{"formula": "C₂YZr", "sg": "P4/mmm", "xc": "MACE-MPA-0 (machine-learned potential)", "incompressibility [GPa]": 164}
{"formula": "CGe₃Pb₄", "sg": "P4̄m2", "xc": "PET-OMat-S (machine-learned potential)", "incompressibility [GPa]": 44}
{"formula": "Rh₃Sc", "sg": "P6₃/mmc", "xc": "HSE06", "incompressibility [GPa]": 206}
{"formula": "GaNaSe₂", "sg": "P3̄m1", "xc": "PBEsol", "incompressibility [GPa]": 48}
{"formula": "PtSe₆Sn₂", "sg": "P3̄1m", "xc": "LDA", "incompressibility [GPa]": 37}
{"formula": "MgMn2HgTe4", "sg": "Pm", "xc": "PET-OMat-S (machine-learned potential)", "remark": "not the ground state", "incompressibility [GPa]": 36}
{"formula": "YTi5Al4", "sg": "P4/mmm", "xc": "PET-OMat-S (machine-learned potential)", "incompressibility [GPa]": 94}
{"formula": "CuIrNbRu", "sg": "Pmmm", "xc": "SevenNet-l3i5 (machine-learned potential)", "remark": "doubtful: it relaxed to a cell whose proportions differ from the given one's by over 8%", "incompressibility [GPa]": 270}
{"formula": "Al₆Nb₂NiRh₃", "sg": "I4mm", "xc": "PET-OMat-S (machine-learned potential)", "incompressibility [GPa]": 164}
{"formula": "YRh2GeAs", "sg": "I4mm", "xc": "HSE06", "incompressibility [GPa]": 153}
{"formula": "Nb6TeSe", "sg": "Pm-3", "xc": "r2SCAN", "incompressibility [GPa]": 174}
{"formula": "Mn₅Ru", "sg": "Cmmm", "xc": "PBEsol", "remark": "doubtful", "incompressibility [GPa]": 178}
{"formula": "CdHg2MgSSe3", "sg": "Pm", "xc": "PET-OMat-S (machine-learned potential)", "incompressibility [GPa]": 45}
{"formula": "GeO₈SiTi₂", "sg": "I4̄m2", "xc": "PBEsol", "incompressibility [GPa]": 228}
{"formula": "Cd₂N₄SiSn", "sg": "I4̄", "xc": "r2SCAN", "incompressibility [GPa]": 159}
{"formula": "Cd₂Pb₂S₃Se", "sg": "R3̄m", "xc": "PBEsol", "incompressibility [GPa]": 69}
{"formula": "AuGa₂Mg₄Pt₃", "sg": "C2", "xc": "PET-OMat-S (machine-learned potential)", "incompressibility [GPa]": 91}
{"formula": "GaIrRuV", "sg": "F4̄3m", "xc": "MACE-MPA-0 (machine-learned potential)", "incompressibility [GPa]": 243}
{"formula": "CaISbSr", "sg": "R3m", "xc": "PET-OMAD-S (machine-learned potential)", "incompressibility [GPa]": 24}
{"formula": "Ca₈N₂Sb₂SeTe", "sg": "Amm2", "xc": "MACE-MPA-0 (machine-learned potential)", "incompressibility [GPa]": 48}
{"formula": "BiMgO₃", "sg": "R3̄", "xc": "PBEsol", "incompressibility [GPa]": 124}
{"formula": "V3ReW2P6", "sg": "P-31m", "xc": "PBEsol", "incompressibility [GPa]": 226}
{"formula": "AlInS₆Zn₃", "sg": "R3m", "xc": "rVV10", "incompressibility [GPa]": 60}
{"formula": "AuBr₆Cs₂Cu", "sg": "I4/mmm", "xc": "MACE-MPA-0 (machine-learned potential)", "incompressibility [GPa]": 12}